Computed values

When ilmenite NaNbO3 (+1% equibiaxial strain in (0001)) is calculated with GGA-PBEsol, the frequency of the lowest Γ-point optical mode (negative values denote imaginary frequencies) is 159.2 cm^-1, the mean high-frequency relative permittivity is 4.011, the direction-averaged n(0) is 2.003 and the linear birefringence (e-ray index minus o-ray index) is -0.425. We ran r²SCAN on Sr3GeO5 (P-43m, #215) and found that its frequency of the lowest Γ-point optical mode (negative values denote imaginary frequencies) is 93.63 cm^-1, its mean high-frequency relative permittivity is 3.213, its direction-averaged n(0) is 1.792 and its linear birefringence (e-ray index minus o-ray index) is 0.000. When MoCo2 (Cmcm, #63) (pressure: 5 GPa) is calculated with MACE-MPA-0 (machine-learned potential), the frequency of the lowest Γ-point optical mode (negative values denote imaginary frequencies) is 100.3 cm^-1. When Lu2YAlO6 (R-3, #148) (in the La2YAlO6 lattice) is calculated with r²SCAN, the frequency of the lowest Γ-point optical mode (negative values denote imaginary frequencies) is 122.9 cm^-1. We ran r2SCAN+D3(BJ)-ATM on BaAu2O4 (I41/a, #88) (-1.2% [001] uniaxial strain) and found that its frequency of the lowest Γ-point optical mode (negative values denote imaginary frequencies) is 88.39 cm^-1, its mean high-frequency relative permittivity is 5.785 and its direction-averaged n(0) is 2.405. When NbAg2Au (I4/mmm, #139) is calculated with MACE-MPA-0 (machine-learned potential) (remark: doubtful: it relaxed to a cell whose proportions differ from the given one's by over 8%), the frequency of the lowest Γ-point optical mode (negative values denote imaginary frequencies) is 103.0 cm^-1. When monoclinic fergusonite LuNbO4 (+2% (001) biaxial strain, out-of-plane dimension fixed) is calculated with PBEsol0+SOC, the frequency of the lowest Γ-point optical mode (negative values denote imaginary frequencies) is 105.6 cm^-1. We ran GGA-PBEsol on AgBiOSe (P4/nmm, #129) (+3% (110) biaxial strain, out-of-plane dimension fixed) and found that its frequency of the lowest Γ-point optical mode (negative values denote imaginary frequencies) is -31.44 cm^-1. When Cs4BeSb2 (R-3m, #166) is calculated with PET-OMat-S (machine-learned potential), the frequency of the lowest Γ-point optical mode (negative values denote imaginary frequencies) is 24.27 cm^-1. We ran PET-MAD-S 1.6 (machine-learned potential) on MgHg2TeSSe (P21, #4) and found that its frequency of the lowest Γ-point optical mode (negative values denote imaginary frequencies) is 21.82 cm^-1. When N2Se3O2 (C2/c, #15) is calculated with rVV10, the frequency of the lowest Γ-point optical mode (negative values denote imaginary frequencies) is 43.13 cm^-1. When L12 Ni3Sn (Pm-3m, #221) (+3% equibiaxial strain in (001)) is calculated with GGA-PBEsol, the frequency of the lowest Γ-point optical mode (negative values denote imaginary frequencies) is 123.6 cm^-1. When SnBiSe3 (R-3, #148) is calculated with BEEF-vdW, the frequency of the lowest Γ-point optical mode (negative values denote imaginary frequencies) is 26.69 cm^-1. When ZrS3 (P21/m, #11) (+2% [100] uniaxial strain) is calculated with r2SCAN+D3(BJ), the frequency of the lowest Γ-point optical mode (negative values denote imaginary frequencies) is 82.01 cm^-1. We ran PET-OMat-S (machine-learned potential) on RbGaAsH (P3m1, #156) and found that its frequency of the lowest Γ-point optical mode (negative values denote imaginary frequencies) is 69.85 cm^-1. When RbWF6 (R-3) is calculated with DFT-LDA (remark: doubtful: the cells may be in different spin or electronic states, so their differences needn't come from the stated change), the frequency of the lowest Γ-point optical mode (negative values denote imaginary frequencies) is 93.15 cm^-1. When In2MnHgF6 (Fm-3m, #225) is calculated with r²SCAN, the frequency of the lowest Γ-point optical mode (negative values denote imaginary frequencies) is -88.10 cm^-1. We ran r2SCAN+rVV10 on HfWSe4 (C2/m) and found that its frequency of the lowest Γ-point optical mode (negative values denote imaginary frequencies) is 68.01 cm^-1. We ran GGA-PBEsol on Sc2RhZn (P4/mmm, #123) and found that its frequency of the lowest Γ-point optical mode (negative values denote imaginary frequencies) is 120.8 cm^-1. We ran GGA-PBEsol on CsYIn2Br6 (R3, #146) and found that its frequency of the lowest Γ-point optical mode (negative values denote imaginary frequencies) is 28.69 cm^-1, its mean high-frequency relative permittivity is 3.906 and its direction-averaged n(0) is 1.976. When B3GaP4 (P3m1, #156) is calculated with GFN1-xTB (tight binding), the frequency of the lowest Γ-point optical mode (negative values denote imaginary frequencies) is 53.62 cm^-1. We ran MACE-MPA-0 (machine-learned potential) on InRuAs (P-62m, #189) and found that its frequency of the lowest Γ-point optical mode (negative values denote imaginary frequencies) is -59.10 cm^-1. When TaP (Pnma, #62) is calculated with GGA-PBEsol, the frequency of the lowest Γ-point optical mode (negative values denote imaginary frequencies) is 108.0 cm^-1. We ran r²SCAN on YRuIr (Imma, #74) (-3% equibiaxial strain in (001)) and found that its frequency of the lowest Γ-point optical mode (negative values denote imaginary frequencies) is 72.62 cm^-1. When NbRhGe (F-43m, #216) is calculated with SevenNet-l3i5+D3(BJ) (machine-learned potential), the frequency of the lowest Γ-point optical mode (negative values denote imaginary frequencies) is 174.3 cm^-1. We ran r²SCAN on Y2Hf2O7 (C2/m, #12) and found that its frequency of the lowest Γ-point optical mode (negative values denote imaginary frequencies) is 65.76 cm^-1. We ran optB88-vdW on H2HgF4 (C2/m, #12) (pressure: 1.5 GPa) and found that its frequency of the lowest Γ-point optical mode (negative values denote imaginary frequencies) is 103.9 cm^-1. We ran GAM on chalcopyrite AgInSe2 (I-42d, #122) (-4.5% [110] uniaxial strain) and found that its frequency of the lowest Γ-point optical mode (negative values denote imaginary frequencies) is 29.71 cm^-1. When In4GaP4As (I-4m2, #119) is calculated with GGA-PBEsol, the frequency of the lowest Γ-point optical mode (negative values denote imaginary frequencies) is 45.79 cm^-1. When RuRhNiAl3 (P4mm, #99) is calculated with GGA-PBEsol, the frequency of the lowest Γ-point optical mode (negative values denote imaginary frequencies) is 121.9 cm^-1, the ab-plane electron-phonon resistivity at 300 K is 8.535 μΩ·cm, the ρ_ph(300 K) along c is 8.304 μΩ·cm, the electron-phonon coupling strength λ is 0.158 and the electron MFP at 300 K is 24.85 nm. When Zr3Co4Ge4 (Immm, #71) (-2.4% equibiaxial strain in (001)) is calculated with GGA-PBEsol, the frequency of the lowest Γ-point optical mode (negative values denote imaginary frequencies) is 104.2 cm^-1. When Mn2FeIn (F-43m) (on the lattice of Mn2FeAl) is calculated with GGA-PBEsol (remark: doubtful), the frequency of the lowest Γ-point optical mode (negative values denote imaginary frequencies) is 224.4 cm^-1.